At the rev-vdW-DF2//r2SCAN+rVV10 level, the reaction [C2H3O2]* + WCl5 → Cl* + [C2H3O2]WCl4 at a full inhibitor layer of acetic acid (bound by AcOH + OH* → C2H3O2* + H2O; 3.4 per nm²) on a-SiO₂ slab with 4.1 surface OH per nm² (1.45 nm² cell) (remark: not checked against measurements; an unconfirmed saddle; one patch of a glass that a learned potential made; the slab has a lower form) shows a transition-state level, with the zero of energy at the separated reactants of 0.62 eV and an activation energy E_a referenced to the adsorbed state of 1.70 eV. According to r2SCAN+rVV10, the reaction [C5H7O2]* + Mo(C6H6)2 → [C5H7O2]Mo(C6H6)* + C6H6 at a full inhibitor layer of acetylacetone (enol) (bound by Hacac + OH* → C5H7O2* + H2O; 3.6 per nm²), less one molecule per cell, on a-Al₂O₃ slab with 7.2 surface OH per nm² (1.11 nm² cell) (remark: not checked against measurements; a lower path may exist; a structure isn't fully relaxed; an unconfirmed saddle; one patch of a glass that a learned potential made; the slab has a lower form) has a transition-state level, with the zero of energy at the separated reactants of 1.77 eV. According to rev-vdW-DF2//r2SCAN+rVV10, the reaction Ru(tmm)(CO)3 → Ru(tmm)(CO)3* (between the inhibitors; Ru(tmm)(CO)3 = tricarbonyl(trimethylenemethane)ruthenium) at a full inhibitor layer of benzaldehyde (bound by benzaldehyde → C7H5O* + ½ H2; 2.5 per nm²), less one molecule per cell, on bare ruthenium(0001) (1.57 nm² cell) (remark: not checked against measurements; the inhibitors move aside, over an unknown barrier; the top may be a constrained point on the way into the layer) has a transition-state level, with the zero of energy at the separated reactants of -0.14 eV and an activation energy E_a referenced to the adsorbed state of 0.51 eV. At the rev-vdW-DF2//r2SCAN+rVV10 level, the reaction SiH3(NSi2H6) → SiH2(NSi2H6)* + H* at a full inhibitor layer of (dimethylamino)trimethylsilane (bound by SiMe3(NMe2) → SiC5H14N* + ½ H2; 2.0 per nm²) on bare tungsten(110) (1.48 nm² cell) (remark: not checked against measurements; the inhibitors move aside, over an unknown barrier) shows a transition-state level, with the zero of energy at the separated reactants of -2.43 eV, an activation energy E_a referenced to the adsorbed state of 0.01 eV, a shift of the transition-state energy by the inhibitor, inhibited less uninhibited surface, each at its best site of 3.56 eV and an energy of the adsorbed products relative to the separated reactants of -2.76 eV. At the rev-vdW-DF2 on r2SCAN+rVV10 geometries level, the reaction Si-C + H2 → Si-H + H-C of one molecule with one Si-C bond in hydrogen-free silicon oxycarbide glass with 9 atomic percent carbon (simulated as Si₄₂C₁₀O₆₄) (at one 1.89 Å bond picked as typical, with the attacked Si bonded to 2 O and 2 C, and the leaving C to 4 Si at angles of 84°, 103° and 112° to the bond) (remark: barely checked against measurements; the glass is a bond-switching model; other bonds change too; probably about 0.2 eV too low, to judge by coupled cluster on molecules) shows a TS energy (relative to the isolated molecule and bare glass) of 3.12 eV and a barrier height from the molecule's lowest-energy configuration adjacent to the bond of 2.83 eV. At the optB88-vdW//r2SCAN+rVV10 level, the reaction O-H* + Ru(tmm)(CO)3 → O-Ru(CO)3(tmm·H)* (Ru(tmm)(CO)3 = tricarbonyl(trimethylenemethane)ruthenium) at a full inhibitor layer of trimethoxy(propyl)silane (bound by Si(nPr)(OMe)3 + H* → SiC5H13O2* + CH4O; 2.5 per nm²), less one molecule per cell, on a-HfO₂ slab with 6.7 surface OH per nm² (1.19 nm² cell) (remark: not checked against measurements; one patch of a glass that a learned potential made) shows a transition-state level, with the zero of energy at the separated reactants of 0.54 eV, an activation energy E_a referenced to the adsorbed state of 1.44 eV and a shift of the transition-state energy by the inhibitor, inhibited less uninhibited surface, each at its best site of 0.28 eV. At the r2SCAN+rVV10 level, the reaction MoO2Cl2 → MoO2Cl* + Cl* at a full inhibitor layer of 1,3-dimethylimidazol-2-ylidene (bound by IMe → C5H7N2* + ½ H2; 3.4 per nm²), less one molecule per cell, on clean TiN(100) (1.78 nm² cell) (remark: not checked against measurements; its electronic state is in doubt) shows a transition-state level, with the zero of energy at the separated reactants of -3.84 eV, an activation energy E_a referenced to the adsorbed state of 0.94 eV, a shift of the transition-state energy by the inhibitor, inhibited less uninhibited surface, each at its best site of 0.12 eV and an energy of the adsorbed products relative to the separated reactants of -4.04 eV. At the RPBE//r2SCAN+rVV10 level, the etch step Cl(g) → Cl (on the site's own Si), with the surface's Ge-Si (the named bond) parted (the first reaction of Cl• near the Si-Ge back bond of (*Ge)(*Si)SiCl2; once the site has reacted with 1 Cl2; Ge in place of one of the site's Si neighbours) on dimer-reconstructed Si(100)-(2×1) surface with each dimer atom capped by one Cl (1.18 nm² cell) (remark: r2SCAN+rVV10 missed its lab check on barriers; another bond may react more easily; includes the strain of a crowded layer; semilocal DFT tends to lower or remove radicals' barriers; the path was followed in a higher electronic state; the saddle may be that of another motion; without the halogen atom's spin-orbit coupling) shows a relative energy of the transition state, with the separated reactants as zero of 0.08 eV. At the optB88-vdW//r2SCAN+rVV10 level, the reaction [C6H17N2Si]* + Mo(MeCp)(CO)2(NO) → [C6H17N2Si]Mo(MeCp)(CO)(NO)* + CO (Mo(MeCp)(CO)2(NO) = dicarbonyl(methylcyclopentadienyl)(nitrosyl)molybdenum) at a full inhibitor layer of bis(dimethylamino)dimethylsilane (bound by SiMe2(NMe2)2 → SiC6H17N2* + ½ H2; 2.0 per nm²) on bare Mo(110) (1.54 nm² cell) (remark: not checked against measurements; an unconfirmed saddle) shows a transition-state level, with the zero of energy at the separated reactants of 1.43 eV and an activation energy E_a referenced to the adsorbed state of 2.29 eV. At the HSE06-D3(BJ)//r2SCAN+rVV10 level, the reaction Ru(tmm)(CO)3 → Ru(tmm)(CO)2* + CO (Ru(tmm)(CO)3 = tricarbonyl(trimethylenemethane)ruthenium) at a full inhibitor layer of butanethiol (bound by BuSH + OH* → C4H9S* + H2O; 3.0 per nm²) on hydroxylated monoclinic ZrO₂ (1̄11) surface with a bridging OH density of 4.5 nm⁻² (1.33 nm² cell) (remark: not checked against measurements; an unconfirmed saddle) shows a transition-state level, with the zero of energy at the separated reactants of 1.11 eV, an activation energy E_a referenced to the adsorbed state of 2.01 eV and a shift of the transition-state energy by the inhibitor, inhibited less uninhibited surface, each at its best site of 0.40 eV. According to HSE06-D3(BJ)//r2SCAN+rVV10, the reaction Mo(C6H6)2 → C12H11Mo* + H* (by C-H scission) on model native oxide of Cu: Cu₂O(100), bridging OH coverage 5.6 per nm² (1.43 nm² cell) (remark: r2SCAN+rVV10 missed its lab check on barriers; a lower path may exist; a structure isn't fully relaxed) has a transition-state level, with the zero of energy at the separated reactants of 0.98 eV. According to r2SCAN on r2SCAN+rVV10 geometries, the reaction Si-Si + H2O → Si-OH + H-Si of one molecule with one Si-Si bond in hydrogenated amorphous silicon, with 10% H (modelled as H12Si108) (at one 2.45 Å bond picked for a low transition state, with the attacked Si bonded to 1 H and 3 Si, and the leaving Si to 4 Si at angles of 109°, 119° and 122° to the bond) (remark: barely checked against measurements; a learned potential made the glass; some cells of the glass have a lower form; probably about 0.2 eV too low, to judge by coupled cluster on molecules) has a TS energy (relative to the isolated molecule and bare glass) of 0.79 eV.